Task: estimate the PBEsol ΔSCF on r2SCAN+rVV10 geometries result for a C atom (bonded to H, O and 2 C) of intact adsorbed GaMe2(OiPr) on α-cristobalite SiO2(101) with 4.9 single silanols per nm² (coverage 0.61 per nm²) (remark: not checked against measurements).
Answer: core-level C 1s binding-energy shift (relative to C bonded to H, O and 2 C in gaseous GaMe2(OiPr)) 0.19 eV

Task: estimate the r2SCAN ΔSCF on r2SCAN+rVV10 geometries result for a C atom (in C6H18N3O3Zr; bonded to 2 H, N and O) of the adsorbed product of the step O-Zr(NMe2)3* + O3 → O-Zr(NMe2)2(NMeCH2-OOOH)* (earlier: Zr(NMe2)4 binds at O-H and loses NMe2 as HNMe2) on hydroxyl-covered monoclinic ZrO2(-111) with a bridging OH density of 4.5 × 10¹⁴ cm⁻² (0.75 nm⁻² coverage) (remark: not checked against measurements; the product may have lower forms).
Answer: core-electron binding-energy shift, C 1s, relative to C bonded to 3 H and N in Zr(NMe2)4 gas, averaged over 8 such sites 0.89 eV, initial-state part of the C 1s shift (relative to C bonded to 3 H and N in gaseous Zr(NMe2)4, a mean over 8 such atoms) 2.14 eV and final-state (screening) part of the C 1s shift relative to C bonded to 3 H and N in gaseous Zr(NMe2)4, a mean over 8 such atoms -1.25 eV

Q: What does HSE06 ΔSCF on r2SCAN+rVV10 geometries give for a C atom (bonded to 3 H and C) of intact adsorbed BuSH on monoclinic HfO2(-111) fluorinated to 18.3 F atoms/nm² (0.76 nm⁻² coverage) (remark: not checked against measurements; the surface is metastable, as it has a lower form; a bond of the surface opens)?
A: The core-level C 1s binding-energy shift (relative to C bonded to 3 H and C in gaseous BuSH) is -0.30 eV.

Q: What does RPBE ΔSCF on r2SCAN+rVV10 geometries give for a C atom (bonded to 4 Cl) of intact adsorbed CCl4 on Cu(111) (clean surface) (1.14 nm⁻² coverage) (remark: not checked against measurements; at best metastable, as a reacted form is lower)?
A: The E_B(C 1s) + Φ(adsorbate-free surface) − E_B(C 1s of C bonded to 4 Cl in gas-phase CCl4) is -3.47 eV.

Q: What does r2SCAN ΔSCF on r2SCAN+rVV10 geometries give for a C atom (in C14H17Ru; bonded to H, 2 C and Ru, and to 2 Ru of the surface) of the adsorbed product of the step Ru(EtCp)2 → C14H17Ru* + H* (Ru(EtCp)2 dissociates at a C-H bond of an ethyl's CH3) on Ru(0001) (clean surface) (0.99 nm⁻² coverage) (remark: not checked against measurements; the product may have lower forms)?
A: The core-level C 1s binding-energy shift (relative to C bonded to H, 2 C and Ru in gaseous Ru(EtCp)2, the lower in binding energy of 2 such, after adding the adsorbate-free surface's work function) is 0.73 eV, the initial-state part of the C 1s shift (relative to C bonded to H, 2 C and Ru in gaseous Ru(EtCp)2, the lower in binding energy of 2 such, after adding the adsorbate-free surface's work function) is 3.03 eV and the final-state (screening) part of the C 1s shift (relative to C bonded to H, 2 C and Ru in gaseous Ru(EtCp)2, the lower in binding energy of 2 such, after adding the adsorbate-free surface's work function) is -2.30 eV.

Q: What does RPBE ΔSCF on r2SCAN+rVV10 geometries give for a C atom (in C6H6N; bonded to H and 2 C, and to Mo of the surface; C-C 1.43 to 1.46 Å, C-surface Mo 2.25 Å; one of 2 alike) of the adsorbed product of the step aniline → NHPh* + H* (aniline dissociates at a bond to H) on Mo(110) (clean surface) (0.89 nm⁻² coverage) (remark: not checked against measurements; the product may have lower forms)?
A: The core-level C 1s binding-energy shift (relative to C bonded to H and 2 C in gaseous aniline, C-C 1.39 to 1.40 Å, after adding the adsorbate-free surface's work function) is -1.37 eV.

Task: estimate the r2SCAN ΔSCF on r2SCAN+rVV10 geometries result for a C atom (in CH3; bonded to 3 H, and to Ga of the surface; one of 2 alike) of reacted GaMe3 (split into CH3Ga (on Ga and N) and 2 × CH3 (on Ga)) on bare GaN(10-10) (coverage 1.01 per nm²) (remark: not checked against measurements; other products may be lower).
Answer: ΔE_B(C 1s) relative to gas-phase TMGa (C bound to 3 H and Ga) -1.18 eV, C 1s initial-state shift with respect to C bound to 3 H and Ga in the gas-phase GaMe3 molecule 0.39 eV and C 1s CLS final-state contribution (ref. C bonded to 3 H and Ga, gaseous TMGa) -1.57 eV

Q: What does PBEsol ΔSCF on r2SCAN+rVV10 geometries give for a C atom (bonded to 3 H and N; one of 8 alike) of intact adsorbed Zr(NMe2)4 on clean (0001) surface of β-Si3N4 (0.67 nm⁻² coverage) (remark: not checked against measurements; the surface is metastable, as it has a lower form; partly dissociated, with a bond stretched by over 18%)?
A: The core-electron binding-energy shift, C 1s, relative to C bonded to 3 H and N in Zr(NMe2)4 gas, averaged over 8 such sites is 0.41 eV.

Q: What does RPBE ΔSCF on r2SCAN+rVV10 geometries give for a C atom (in C6H14N; bonded to 3 H and C; one of 4 alike) of the adsorbed product of the step SiH3* → SiH2* + H* (earlier: SiH3(NiPr2) dissociates at its bond to NiPr2) on bare TiN(100) (coverage 0.86 per nm²) (remark: not checked against measurements; the product may have lower forms; the hole is probably overscreened in this small cell)?
A: The C 1s CLS (reference: C bonded to 3 H and C in SiH3(NiPr2) gas, adsorbate-free surface WF added) is -2.16 eV.

Task: estimate the r2SCAN ΔSCF on r2SCAN+rVV10 geometries result for a C atom (in C5H7O2; bonded to O and 2 C; one of 2 alike) of reacted acetylacetone (enol) (split into C5H7O2 (on La) and H (on O)) on (0001)-oriented hexagonal La2O3 with a hydroxylated surface carrying 10.0 OH sites per nm² (0.83 nm⁻² coverage) (remark: not checked against measurements; one of several forms of this termination; the surface is metastable, as it has a lower form; other products may be lower; a little less sure, as it converged slowly).
Answer: ΔBE of C 1s with respect to C bonded to O and 2 C in isolated acetylacetone (C-O 1.25 Å, C-C 1.43 to 1.50 Å) -1.97 eV and final-state (screening) part of the C 1s shift (relative to C bonded to O and 2 C in gaseous Hacac, C-O 1.25 Å, C-C 1.43 to 1.50 Å) -1.24 eV

Task: estimate the HSE06 ΔSCF on r2SCAN+rVV10 geometries result for a C atom (in C6H17HfN2O; bonded to 3 H and N; one of 2 alike) of the adsorbed product of the step O-Hf(NEtMe)3* + H2O → O-Hf(NEtMe)2(OH)* + HNEtMe (earlier: Hf(NEtMe)4 binds at O-H and loses NEtMe as HNEtMe) on surface-hydroxylated (0001) α-Al2O3 (areal density of bridging OH = 15.3 nm⁻²) (0.73 nm⁻² coverage) (remark: not checked against measurements; the product may have lower forms).
Answer: carbon 1s core-electron binding-energy shift relative to C bonded to 3 H and N in gaseous Hf(NEtMe)4, averaged over 4 such atoms -1.32 eV

Task: estimate the r2SCAN ΔSCF on r2SCAN+rVV10 geometries result for a C atom (in C5H7CuO2; bonded to O and 2 C; one of 2 alike) of the adsorbed product of the step Si-H* + Cu(acac)2 → Si-Cu(acac)* + Hacac on Si(100)-(2×1), with one H on each dimer atom (coverage 0.85 per nm²) (remark: not checked against measurements; the product may have lower forms; less sure, as electrons probably drifted into a level that the hole pulls down).
Answer: ΔE_B(C 1s) relative to C bound to 4 H in CH4(g) 0.30 eV and electronic relaxation part of the carbon 1s XPS shift, referenced to C attached to 4 H in CH4 vapour -2.88 eV

Q: What does r2SCAN ΔSCF on r2SCAN+rVV10 geometries give for a C atom (bonded to H and 2 C, and to 2 W of the surface) of intact adsorbed RuCp2 on W(110) (clean surface) (0.88 nm⁻² coverage) (remark: not checked against measurements; partly dissociated, with a bond stretched by over 18%)?
A: The C 1s core-level shift relative to C bonded to H, 2 C and Ru in gas-phase RuCp2 (adsorbate-free surface's work function added) is -0.77 eV, the initial-state part of the C 1s shift (relative to C bonded to H, 2 C and Ru in gaseous RuCp2, after adding the adsorbate-free surface's work function) is 1.93 eV and the final-state (screening) part of the C 1s shift (relative to C bonded to H, 2 C and Ru in gaseous RuCp2, after adding the adsorbate-free surface's work function) is -2.70 eV.

Q: What does PBEsol ΔSCF on r2SCAN+rVV10 geometries give for a C atom (bonded to 3 H and C; one of 2 alike) of intact adsorbed iPrOH on bare, distorted (100) surface of cubic TaN (0.65 nm⁻² coverage) (remark: not checked against measurements; the thin slab distorts; the surface is metastable, as it has a lower form; the slab is probably too thin, so it may be 0.4 eV off; the hole is probably overscreened in this small cell)?
A: The core-level C 1s binding-energy shift (relative to C bonded to 3 H and C in gaseous iPrOH, a mean over 2 such atoms, after adding the adsorbate-free surface's work function) is -1.08 eV.

Task: estimate the RPBE ΔSCF on r2SCAN+rVV10 geometries result for a C atom (bonded to 3 H and N; one of 8 alike) of intact adsorbed Ti(NMe2)4 on p(2×2)-O/Ir(111) (0.25 ML, fcc hollow) (0.98 nm⁻² coverage) (remark: not checked against measurements; partly dissociated, with a bond stretched by over 18%).
Answer: core-level C 1s binding-energy shift (relative to C bonded to 3 H and N in gaseous Ti(NMe2)4, a mean over 8 such atoms, after adding the adsorbate-free surface's work function) -0.69 eV

Q: What does r2SCAN ΔSCF on r2SCAN+rVV10 geometries give for a C atom (in C5H2F6O2; bonded to 3 F and C; one of 2 alike) of reacted hexafluoroacetylacetone (enol) (turned into C5H3F6O3 (with OH from the slab, on Ge)) on Ge(100)-(2×1), with one OH and one H on each dimer, and every OH on the same side of the row (coverage 0.78 per nm²) (remark: not checked against measurements; other products may be lower)?
A: The C 1s core-level shift relative to C bonded to 3 F and C in gas-phase Hhfac, averaged over 2 such atoms is -2.24 eV, the initial-state part of the C 1s shift (relative to C bonded to 3 F and C in gaseous Hhfac, a mean over 2 such atoms) is -0.85 eV and the final-state (screening) part of the C 1s shift (relative to C bonded to 3 F and C in gaseous Hhfac, a mean over 2 such atoms) is -1.39 eV.